crystal; symmetry; functional; result
La4AlSn3; Pmm2; r2SCAN meta-GGA; "shear modulus 31.4 GPa; Young's modulus E 79.5 GPa; ν 0.27; calculated density 6.15 g/cc; bulk modulus of elasticity 57.2 GPa; elastic anisotropy index Aᵁ 1.0"
TaV2Ge6; C222; r2SCAN meta-GGA; "plasma energy 2.82 eV; Fermi velocity vF (rms) 3.49 ×10⁵ m/s; electrical resistivity times electron MFP 24.9 ×10⁻¹⁶ Ω m²; lowest plasma frequency ωp 2.66 eV; largest principal value of ωp 3.07 eV; product of bulk resistivity and mean free path (ρ0λ) along the optimal axis 23.9 ×10⁻¹⁶ Ω m²"
Ce3Cu4Ge4; Immm; r2SCAN meta-GGA; ρ × λ (worst axis) 58.0 ×10⁻¹⁶ Ω m²
Ba4NpN5; I4; HSE06 hybrid DFT; calculated energy gap 1.58 eV